Si(110) with a single hydrogen atom chemisorbed on each first-layer silicon atom, etch step (*Si)(*SiH)2Si(OH) + H2O(g) → (*Si)(*SiH)Si(OH)2 + *SiH2 (H2O breaking the Si-Si chain bond), 1.25 nm² cell by transition-state theory on rev-vdW-DF2//r2SCAN+rVV10 (remark: r2SCAN+rVV10 missed its lab check on barriers) -> log₁₀[r(1 Torr, 25 °C)/s⁻¹] for reaction from the gas phase (r per free site) -25.8, log₁₀[r(1 Torr, 250 °C)/s⁻¹] for reaction from the gas phase (r per free site) -13.8, log₁₀[r(1 Torr, 600 °C)/s⁻¹] for reaction from the gas phase (r per free site) -7.3, log10 of the rate constant in s⁻¹ for reaction from the adsorbed state at 25 °C -21.3, log10 of the rate constant in s⁻¹ for reaction from the adsorbed state at 250 °C -7.5, log10 of the rate constant in s⁻¹ for reaction from the adsorbed state at 600 °C -0.1
the aqueous equilibrium [AuI2]⁻ + I⁻ ⇌ [AuI3]²⁻ by ωB97M-V/SMD//B3LYP-D4 with no outer waters (remark: this method missed its lab check; the method's mean absolute error on like measurements is 8.1 log units) -> log10 K<sub>assoc</sub> at T = 25 °C -4.8, Δ<sub>r</sub>G⦵(25 °C) 27.6 kJ/mol
the reaction Al(N(CH3)2)Br* → AlBr* + N(CH3)2* on Al-terminated γ-TiAl(110) by harmonic transition-state theory on optB88-vdW//rev-vdW-DF2 (remark: the same calculation in rev-vdW-DF2 missed its lab check on barriers) -> base-10 logarithm of the forward reaction rate constant in s⁻¹ at 200 °C 3.8, base-10 logarithm of the forward reaction rate constant in s⁻¹ at 300 °C 5.5, base-10 logarithm of the forward reaction rate constant in s⁻¹ at 400 °C 6.7, log10 of the reverse rate constant in s⁻¹ at 300 °C, per site at unit coverages 9.1
InGaZnO<sub>4</sub> (amorphous, 6.9 surface OH per nm²), C atom (bonded to 3 F and C; one of 2 alike) of intact adsorbed hexafluoroacetylacetone (enol), coverage 0.86 per nm² by r2SCAN ΔSCF on r2SCAN+rVV10 geometries (remark: its lab check passed, but had no case like this; one small patch, and a learned potential made the glass; the surface is metastable, as it has a lower form; at best metastable, as a reacted form is lower; a bond of the surface opens) -> E<sub>B</sub>(C 1s) (adsorbate-free surface E<sub>vac</sub> = 0, calibrated to one experimental line) 297.24 eV
amorphous Si4O5N2, reaction Si-O + HF → Si-F + H-O of one molecule with one Si-O bond, at the bond with the lowest transition state found by rev-vdW-DF2 on r2SCAN+rVV10 geometries (remark: barely checked against measurements; a learned potential made the glass; probably about 0.2 eV too low, to judge by coupled cluster on molecules) -> transition-state energy above the molecule's lowest state beside the bond 0.59 eV
gaseous AuCl(PH3), name: chloro(phosphine)gold by PBE0-D3(BJ)//ωB97X-D3(BJ) (remark: not checked against measurements; the ion may have a lower form) -> adiabatic electron affinity E<sub>ea</sub> 0.36 eV, vertical detachment energy (VDE) of the anion 1.48 eV
β-Ga<sub>2</sub>O<sub>3</sub> [C2/m], point defect C<sub>Ga</sub>, on the 4i site with 4 O neighbours at a mean 1.85 Å, in the growth that favours it most, with chemical potentials relative to the elements of 0 eV for C and -2.15 eV for Ga by r2SCAN with HSE06 band edges (remark: not checked against measurements) -> E<sub>form</sub> at the VBM (q = +1) -1.07 eV, E<sub>form</sub> at the VBM (q = -1) 7.94 eV, formation energy ΔE<sub>f</sub> with the Fermi level at the center of the bandgap 1.03 eV
gaseous MnO(OH), name: hydroxooxomanganese by binary-encounter-Bethe (BEB) theory on Hartree-Fock orbitals with an ωB97M-V threshold (remark: not checked against measurements; its ionization threshold is unsure; Hartree-Fock's electronic state may differ from DFT's; spin-contaminated) -> peak total electron-impact ionisation cross-section 6.22 Å², electron energy at which the ionization cross section peaks 102 eV
O-vacancy defect in a-In-Ga-Zn-O of metal composition In:Ga:Zn = 10:1:1 (atomic), 177-atom sample no. 4, Fermi level at the conduction band minimum, against ½O2 by DD-PBE0 (remark: a learned potential made the glass; not checked against measurements) -> formation energy of the energetically most favourable site, charge +2 1.69 eV, formation energy of the energetically most favourable site, charge 0 2.41 eV
bare Ru(0001), reaction [C5H14NSi]* + Ta(NtBu)(NMe2)3 → NMe2* + [C5H14NSi]Ta(NtBu)(NMe2)2* (Ta(NtBu)(NMe2)3 = (tert-butylimido)tris(dimethylamido)tantalum) at a full inhibitor layer of (dimethylamino)trimethylsilane (bound by SiMe3(NMe2) → SiC5H14N* + ½ H2; 1.9 per nm²), 1.57 nm² cell, gas at 10 Pa by transition-state theory on r2SCAN+rVV10 (remark: not checked against measurements; from a constrained structure, not a true saddle; the final products' energy is unknown; with estimated vibrations) -> log10 of the net turnover frequency in s⁻¹ at 150 °C, neglecting competing reactions -34.5, log10 of the net turnover frequency in s⁻¹ at 250 °C, neglecting competing reactions -29.2, log10 of the net turnover frequency in s⁻¹ at 350 °C, neglecting competing reactions -25.6
clean Si<sub>0.5</sub>Ge<sub>0.5</sub>(001)-(2×1), coherently strained to the Si lattice constant (−2.0%), reaction GeH4(g) → GeH3* + H* (dissociative adsorption) at the two atoms of one dimer (bare Ge and bare Ge), 2.36 nm² cell by transition-state theory on r2SCAN+rVV10 (remark: this method missed its lab check on barriers; one random arrangement of the alloy) -> log10 of the gas-surface reaction rate in s⁻¹ per free site at a reactant gas pressure of 1 Torr and 400 °C 0.8, log10 of the gas-surface reaction rate in s⁻¹ per free site at a reactant gas pressure of 1 Torr and 600 °C 1.4, log10 of the gas-surface reaction rate in s⁻¹ per free site at a reactant gas pressure of 1 Torr and 800 °C 1.8, log10 of the gas-surface reaction rate in s⁻¹ per free site at a reactant gas pressure of 1 Torr and 1000 °C 2.1, log10 of the rate constant in s⁻¹ from the adsorbed state at 400 °C 7.5, log10 of the rate constant in s⁻¹ from the adsorbed state at 600 °C 8.6
CoCp2 adsorbed on α-cristobalite SiO2(101) with 2.4 OSiMe3 and 2.4 OH per nm², coverage 0.61 per nm², intact by r2SCAN+rVV10 (remark: not checked against measurements; distant slab atoms move, so it may depend on the cell's size; one of several forms of this termination) -> adsorbate binding energy E<sub>b</sub> (more negative = stronger binding) -0.45 eV
Ca<sub>2</sub>TiO<sub>4</sub> member of the Ruddlesden-Popper homologous series, (001) film at 0% biaxial strain, space group Pbca, the ideal Ruddlesden-Popper cell's axes a ≤ b by LDA (remark: the same calculation in r2SCAN+rVV10 missed its lab check; r2SCAN+rVV10 missed a lab check of how strain shifts anatase's soft mode) -> soft-mode frequency (E ∥ a) 125 cm⁻¹, frequency of the soft mode polarized along b 125 cm⁻¹, frequency of the soft mode polarized along c 272 cm⁻¹, proportion of the ionic dielectric response along a arising from the soft phonon 0.25, soft-mode fraction of the ionic dielectric constant along b 0.25, soft-mode fraction of the ionic dielectric tensor component ε<sub>ion</sub>,cc 0.13
gaseous SeMe(iPr), name: isopropyl(methyl)selenium by CCSD(T)//ωB97X-D3(BJ) -> first vertical ionization energy 8.18 eV
pair of neutral Be and N atoms in vacuum, lowest electronic state found, positive if the N end is positive by scalar-relativistic r2SCAN -> dipole moment at R = 0.05 Å 0.23 D, dipole moment at R = 0.07 Å 0.67 D, dipole moment at R = 0.1 Å 1.97 D, dipole moment at R = 0.125 Å 3.80 D, dipole moment at R = 0.15 Å 5.00 D, dipole moment at R = 0.2 Å 4.32 D
bare Mo(110), reaction Hf(NMe2)4 → Hf(NMe2)3* + NMe2* (Hf(NMe2)4 = tetrakis(dimethylamido)hafnium) at a full inhibitor layer of ethanol (bound by EtOH → C2H5O* + ½ H2; 5.9 per nm²), less one molecule per cell,, 1.54 nm² cell, gas at 10 Pa by transition-state theory on optB88-vdW//r2SCAN+rVV10 (remark: not checked against measurements; the inhibitors move aside, over an unknown barrier; the reference layer relaxed to a lower form; with estimated vibrations) -> log10 of the surface reaction rate constant relative to the adsorbed state, k in s⁻¹, T = 250 °C -17.6
gas-phase dissociation SeH(OtBu) → SeH + OtBu by CCSD(T)//ωB97X-D3(BJ) (remark: not checked against measurements) -> BDE(0 K) 2.27 eV
P21/c monoclinic ZrO<sub>2</sub> with cation-site Nb (3.12%) and anion-site N (1.56%), stress-free, one quasi-random Zr31NbO63N cell by r2SCAN+rVV10 -> CN_eff(N) 3.4, mean bond length at N sites 2.114 angstrom
Ge_2O≡Ge dangling bond near the Ge(001)/GeO<sub>2</sub> interface, 0.9 Å into the Ge from interface 1, total charge 0, reaction: Ge-H + HF → Ge-F + H2 by r2SCAN+rVV10 + transition-state theory with a kT/h prefactor (remark: one path at one site in one model; not checked against measurements) -> lg(k<sub>f</sub>/s⁻¹), ZPE-corrected, at 125 °C -5.6, lg(k<sub>f</sub>/s⁻¹), ZPE-corrected, at 400 °C 2.2, log10(k<sub>reverse</sub> [s⁻¹]) at 125 °C, incl. ZPE -8.2, log10(k<sub>reverse</sub> [s⁻¹]) at 400 °C, incl. ZPE 0.7
baddeleyite-type HfO<sub>2</sub>, (In<sub>Hf</sub>–V<sub>O</sub>) defect complex, on the O site with 3 Hf neighbours at a mean 2.08 Å, net spin 1 μB at charge 0 and 0 μB at charge -1 by DD-r2SCAN (remark: one charge is never the lowest (negative U); such values missed their lab check) -> ΔE<sub>rel</sub> at q = 0, initial geometry q = -1 1.53 eV, ΔE<sub>rel</sub> at q = -1, initial geometry q = 0 1.54 eV
Zr<sub>3</sub>Al [Pm-3m], point defect V<sub>Zr</sub> by r2SCAN + dilute-defect thermodynamics (remark: not checked against measurements) -> low-temperature effective formation energy at exact stoichiometry 2.13 eV
(111)-oriented TiN with one NH on every N site of the next growth layer, Hf atom (in C6H18HfN3; bonded to 3 N, and to 3 N of the surface) of the adsorbed product of the step N-H* + Hf(NMe2)4 → N-Hf(NMe2)3* + HNMe2, coverage 1.08 per nm² by PBEsol ΔSCF on r2SCAN+rVV10 geometries (remark: not checked against measurements; an idealized termination; the product may have lower forms; less sure for a transition metal in a compound) -> core-level Hf 4f7/2 binding-energy shift (relative to Hf bonded to 4 N in gaseous Hf(NMe2)4, after adding the adsorbate-free surface's work function) -2.12 eV
reaction CHC* → CH* + C* on Si-terminated TiSi(210) (axes b < c < a) by rev-vdW-DF2 (remark: the surface itself rearranges) -> C–C separation in the transition state of the bond undergoing scission 2.27 angstrom, ν<sub>imag</sub> of the transition state (magnitude, slab frozen) 223 cm⁻¹, net Bader charge on the adsorbate in the activated complex -3.16 e, zero-point vibrational energy correction to the forward reaction barrier -0.11 eV
beta-Si<sub>3</sub>N<sub>4</sub>, (Mg<sub>Si</sub>–H<sub>i</sub>) defect complex, charge -1 by r2SCAN (remark: such values missed their lab check) -> Si 2p initial-state CLS (binding-energy scale, perfect-crystal reference) of one atom at a distance of 3.6 Å from the defect centre -1.03 eV, Si 2p initial-state CLS (binding-energy scale, perfect-crystal reference) of one atom at a distance of 3.7 Å from the defect centre -1.00 eV, Si 2p initial-state CLS (binding-energy scale, perfect-crystal reference) of one atom at a distance of 3.9 Å from the defect centre -1.00 eV
fragmentation of gaseous AsOF<sub>2</sub>⁺ to AsF<sub>2</sub>⁺ and a neutral O atom by ωB97M-V//ωB97X-D3(BJ) (remark: not checked against measurements) -> 0 K dissociation energy 1.30 eV
unsupported 8-cation-layer ZrO<sub>2</sub> (100) slab cleaved from the tetragonal P42/nmc phase, indexed on a 3.6 × 3.6 × 5.2 Å cell, with 2 × (O replaced by 2 F) on each face per 37 Å² cell by one-shot HSE06 on r2SCAN+rVV10 orbitals and geometries (remark: this method missed its lab check; the k-mesh can miss a band edge) -> ionization energy (IE) from the bulk VBM to the mean vacuum level of the two faces 10.54 eV
amorphous indium-zinc oxide (1:1 In:Zn), Zn atom (neighbours O at 1.95, 1.97, 1.98 and 2.03 Å; H at 1.74 Å; nearest metal Zn at 2.92 Å; 1.74 Å from the defect) at interstitial H (charge 0; as H on metal; nearest metals Zn at 1.7 Å, Zn at 1.8 Å, In at 3.0 Å, In at 3.1 Å and Zn at 3.2 Å) by LAK on r2SCAN geometries (remark: a learned potential made the glass; the structure isn't a minimum in HSE06; this form is never the stable one in HSE06) -> N<sub>s</sub>↑ − N<sub>s</sub>↓ in the atom's PAW sphere -0.014 electrons, α minus β p-electron population in the atom's PAW sphere -0.012 electrons, n<sub>d</sub>↑ − n<sub>d</sub>↓ in the atom's PAW sphere 0.094 electrons
sapphire (Al<sub>2</sub>O<sub>3</sub>), point defect Cd<sub>Al</sub>, net spin 1 μB at charge 0 and 0 μB at charge -1 by HISS -> offset ΔQ of the potential energy curve minima for charge states 0 and -1 1.59 amu^½ Å, maximum atomic displacement between charge states 0 and -1 0.16 angstrom
Ti2Ni-type Hf<sub>2</sub>Co, r2SCAN structure by r2SCAN -> Fermi velocity averaged over the Fermi surface 1.97 ×10⁵ m/s
amorphous indium gallium zinc oxide with an atomic ratio of In:Ga:Zn = 2:2:1, 28 Ga atoms, defect-free, quenched sample 2 by r2SCAN (remark: such values missed their lab check; a learned potential made the glass) -> mean abs(C_Q) of Ga-71 over all sites 15.8 MHz, average magnitude of C_Q(⁷¹Ga) for the 21 Ga atoms bonded to 4 O 16.6 MHz, average magnitude of C_Q(⁷¹Ga) for the 7 Ga atoms bonded to 5 O 13.2 MHz
pristine Pt(111), reaction [C5H14NSi]* + MoO2Cl2 → Cl* + [C5H14NSi]MoO2Cl* at a full inhibitor layer of (dimethylamino)trimethylsilane (bound by SiMe3(NMe2) → SiC5H14N* + ½ H2; 1.8 per nm²), 1.67 nm² cell, gas at 10 Pa by transition-state theory on optB88-vdW//r2SCAN+rVV10 (remark: not checked against measurements; from a constrained structure, not a true saddle; the top may be a constrained point on the way into the layer; with estimated vibrations) -> log10 of the surface reaction rate constant relative to the adsorbed state, k in s⁻¹, T = 400 °C 9.3
CH<sub>3</sub>CHNCH<sub>3</sub>* on Al/Ni-terminated NiAl(110) by rev-vdW-DF2 (remark: this method missed its lab check) -> adsorption energy ΔE<sub>ads</sub> (exothermic negative) -0.98 eV, formation energy relative to CH<sub>4</sub>(g), NH<sub>3</sub>(g) and H<sub>2</sub>(g) 2.48 eV